Simulation summary

Formula & Symmetry & System & Theory & Result & measured \\
\hline
Zn4Re2Te5O26 & P-3 & - & HSEsol & magnetic moment 0.00 Bohr magnetons per atom & - \\
Zn2Fe3(SeO4)6 & P-1 & - & r²SCAN+U & ΔHf -1.04 eV atom⁻¹ & - \\
ZrRhSb (zirconium rhodium antimonide) & Pnma & compare: structure & DFT-LDA & volume V calculated within the local density approximation (LDA) 18.26 Å3/atom; E_f (LDA) -0.870 eV atom⁻¹ & - \\
MgRhP (magnesium rhodium phosphide) & Pnma & - & DFT (r2SCAN) & ΔHf -0.80 eV atom⁻¹ & - \\
La3AgSnS7 & P63 & - & r²SCAN+rVV10 & crystallographic density Dx 5.09 g/cm3; signed distance to the hull of all other phases (positive above) -8 meV per atom; atomization energy per atom 5.18 eV atom⁻¹ & density = 5.158 g/cm³ (hexagonal, X-ray density) \\
BiSb3Te6 & R3m & V_Te⁰, under tellurium-rich conditions & r²SCAN+rVV10 & defect formation enthalpy ΔHf 1.60 eV & - \\
wolframite-type InVO4 & P2/c & - & DFT (r2SCAN) & crystallographic density Dx 5.79 g/cm3; signed distance to the hull of all other phases (positive above) 57 meV per atom; atomization energy per atom 5.30 eV atom⁻¹ & InVO4 (phase not stated): density = 4.61 g/cm³ (crystalline phase) \\
Co2Ni3Zn2Ga2Ge2 & Immm & - & DFT (r2SCAN) & ΔHf -0.16 eV atom⁻¹ & - \\
Mg4Be6O(PO4)6 & P23 & - & hybrid DFT (HSE06) & calculated energy band gap 6.40 eV & - \\
SrCaSiO4 & P21/c & - & r²SCAN+rVV10 & B0 99 GPa & - \\
Cu2ZnSnSe2S2 & Fmm2 & - & DFT (r2SCAN) & crystallographic density Dx 5.17 g/cm3; signed distance to the hull of all other phases (positive above) 21 meV per atom; atomization energy per atom 3.45 eV atom⁻¹ & - \\
Sc2GeSe4 & R-3m & V_Se⁰ & r²SCAN+rVV10 & vacancy-induced Δμ_tot 0.00 Bohr magnetons & - \\
CsScO2 (cesium scandium oxide) & P63/mmc & - & hybrid DFT (HSE06) & calculated smallest direct gap 4.39 eV; calculated band-gap energy (incl. SOC) 3.79 eV; crystallographic density Dx 5.44 g/cm3; signed distance to the hull of all other phases (positive above) 145 meV per atom & - \\
Zr5PtSb3 (zirconium platinum antimonide) & P63/mcm & - & DFT (r2SCAN) & volume per atom 21.3 Å3/atom & - \\
NaGdAg3Ir3(SO4)8 & C2 & - & hybrid DFT (HSE06) & calculated energy band gap 3.38 eV & - \\
Cu6MnHfSb6F42 & R-3 & - & DFT (r2SCAN) & B0 9 GPa & - \\
Mn2Al3 & P4132 & - & DFT (r2SCAN) & volume per atom 14.0 Å3/atom & - \\
Sr2CdS3 (strontium cadmium sulfide) & P-3m1 & - & G0W0 with spin-orbit coupling & calculated energy band gap 3.83 eV & - \\
BeTiN2 (beryllium titanium nitride) & P63mc & - & hybrid DFT (HSE06) & calculated energy band gap 2.22 eV & - \\
Mg3CoV4P16O48 & P2 & - & r²SCAN+U & shear modulus 44 GPa; Young's modulus (Y) 108 GPa & - \\
CaGeO3 perovskite & Pnma & - & hybrid DFT (HSE06) & calculated energy band gap 3.86 eV & - \\
zinc tantalate (ZnTa2O6) & P-3 & - & DFT (r2SCAN) & magnetic moment 0.00 Bohr magnetons per atom & - \\
BaSr3Be4F16 (barium strontium beryllium fluoride) & Pm & - & hybrid DFT (HSE06) & calculated smallest direct gap 9.85 eV & - \\
Ag2In2Te3S & C2 & - & hybrid DFT (HSE06) & calculated energy band gap 1.06 eV & - \\
FeRhAl2 intermetallic & I4/mmm & (301) slab & DFT (r2SCAN) & surface energy 2.16 J m-2 & - \\
Nb15VMn15Si (niobium vanadium manganese silicide) & R3m & - & DFT (r2SCAN) & magnetic moment 0.00 Bohr magnetons per atom & - \\
Hf2Ta4Rh7Sb6As & P1 & - & DFT (r2SCAN) & ΔHf -0.71 eV atom⁻¹ & - \\
La2TeO6 & P321 & - & DFT (r2SCAN) & crystallographic density Dx 5.95 g/cm3; signed distance to the hull of all other phases (positive above) 29 meV per atom; atomization energy per atom 5.73 eV atom⁻¹ & - \\
Ba4Bi3ReO12 (barium bismuth rhenium oxide) & R3c & - & hybrid DFT (HSE06) & calculated smallest direct gap 2.01 eV & - \\
niobium ditelluride (NbTe2) & Cmcm & - & optB86b-vdW, with faces that a learned potential relaxed and DFT didn't & E_f (5 nm NP, from slabs relaxed by MLIP, not DFT) -0.284 eV atom⁻¹ & - \\
Fe10GaB3 (iron gallium boride) & Fm-3m & - & DFT (r2SCAN) & crystallographic density Dx 7.31 g/cm3; signed distance to the hull of all other phases (positive above) 103 meV per atom; atomization energy per atom 4.95 eV atom⁻¹; density of states at the Fermi level 0.41 per eV per atom & - \\
C14 Laves phase KAu2 & P63/mmc & (10-13) slab & DFT (r2SCAN) & vacuum work function 2.97 eV & - \\